At the r2SCAN+rVV10 on rescaled rev-vdW-DF2 geometries level, nitrogen in-diffusion at Cu(100) (θ_N = 5.1 nm⁻² (3 atoms/cell), least-bound atom, IS: lowest subsurface minimum at depth ≤ 2.15 Å, FS: lowest minimum at depth 2.15–4.3 Å, rest of the adlayer still adsorbed) (remark: not checked against measurements; not the effective barrier, as the route passes a lower minimum that would trap the atom) shows a transition-state energy relative to the initial state, excluding zero-point energy of 1.28 eV. At the BEEF-vdW on rescaled rev-vdW-DF2 geometries level, outward migration of oxygen at the Al/Co-terminated (110) surface of CoAl (O overlayer of areal density 4.4 nm⁻² (3 atoms per cell), most weakly held atom rising from its optimal site 2.15 to 4.3 Å beneath the surface to its optimal site no more than 2.15 Å beneath it, remainder left adsorbed) (remark: not checked against measurements; magnetic, but relaxed without spin; not the effective barrier, as the route passes a lower minimum that would trap the atom) shows a transition-state energy relative to the initial state, excluding zero-point energy of 0.10 eV.